First-principles data

Compound & Symmetry & Case & Method & Result \\
\hline
Ta2W & P-3m1 & (10-11) surface, 9.2 Å film & DFT (LDA) & density of states N(E) averaged over approximately EF ± 0.2 eV 1.045 states/eV per atom \\
Al3Fe2Mn (101) surface & P4/mmm & 5.4 Å thick layer & DFT-PBEsol & density of states N(E) averaged over approximately EF ± 0.2 eV 1.029 states/eV per atom; spin polarisation near the Fermi level -34.78 %; maximum site-projected spin moment 2.581 Bohr magnetons \\
La2PSr (11-20) surface & R3m & 8.1 Å thick layer & r2SCAN+rVV10+SOC & density of states N(E) averaged over approximately EF ± 0.2 eV 1.274 states/eV per atom \\
AlTaY (100) surface & P4/nmm & 6.1 Å thick layer & optB86b-vdW & density of states N(E) averaged over approximately EF ± 0.2 eV 1.415 states/eV per atom \\
NbSbZr (001) surface & I4/mmm & 7.4 Å thick layer & DFT (r2SCAN) & density of states N(E) averaged over approximately EF ± 0.2 eV 0.544 states/eV per atom \\
CaNi3Sb2 & C2/m & (100) surface, 21.3 Å film & DFT-PBEsol & density of states N(E) averaged over approximately EF ± 0.2 eV 0.692 states/eV per atom \\
CoPd2 & C2/m & (001) surface, 11.9 Å film & DFT-PBEsol & density of states N(E) averaged over approximately EF ± 0.2 eV 1.014 states/eV per atom; spin polarisation near the Fermi level -71.02 %; maximum site-projected spin moment 2.065 Bohr magnetons \\
NbPd4 & I4/m & - & DFT-PBEsol & density of states N(E) averaged over approximately EF ± 0.2 eV 0.782 states/eV per atom; Voigt–Reuss–Hill shear modulus 79.52 GPa; Hill-averaged Young's modulus 212.7 GPa; single-crystal elastic constant C11 304.7 GPa; single-crystal elastic constant C12 158.1 GPa; single-crystal elastic constant C13 187.6 GPa \\